r2SCAN+U predicts that nickel orthosilicate spinel (temperature: 300) has a share of the heat-carrying phonons' scattering that is by four-phonon collisions at 300 K by the Boltzmann equation in r2SCAN+U of 3.0 % and a free path beyond which half of the heat is carried at 300 K by the Boltzmann equation in r2SCAN+U of 122.3 nm.

r2SCAN+U predicts that Mo2O3 (molybdenum(III) oxide) in R-3c, #167 (temperature: 300) has a share of the heat-carrying phonons' scattering that is by four-phonon collisions at 300 K by the Boltzmann equation in r2SCAN+U of 2.1 % and a free path beyond which half of the heat is carried at 300 K by the Boltzmann equation in r2SCAN+U of 104.1 nm.

r2SCAN+U gives Ba6Ni5O15 in R32, #155 (temperature: 300) a share of the heat-carrying phonons' scattering that is by four-phonon collisions at 300 K by the Boltzmann equation in r2SCAN+U of 8.3 % and a free path beyond which half of the heat is carried at 300 K by the Boltzmann equation in r2SCAN+U of 28.6 nm.

r2SCAN+U gives Ni6PtO8 in Fm-3m, #225 (temperature: 300) a share of the heat-carrying phonons' scattering that is by four-phonon collisions at 300 K by the Boltzmann equation in r2SCAN+U of 6.4 % and a free path beyond which half of the heat is carried at 300 K by the Boltzmann equation in r2SCAN+U of 149.5 nm.

r2SCAN+U gives VO(SO4) in C2 (temperature: 300) a share of the heat-carrying phonons' scattering that is by four-phonon collisions at 300 K by the Boltzmann equation in r2SCAN+U of 12.5 % and a free path beyond which half of the heat is carried at 300 K by the Boltzmann equation in r2SCAN+U of 39.3 nm.

r2SCAN+U gives Cu2NiSnO4 in P2/m, #10 (temperature: 300) a share of the heat-carrying phonons' scattering that is by four-phonon collisions at 300 K by the Boltzmann equation in r2SCAN+U of 17.7 % and a free path beyond which half of the heat is carried at 300 K by the Boltzmann equation in r2SCAN+U of 148.7 nm.